Simulation summary

With r²SCAN, we obtain for melt-quenched amorphous Al0.64Si0.36O1.46N0.14 (remark: a learned potential made the glass) a formation energy per atom of -2.851 eV atom⁻¹.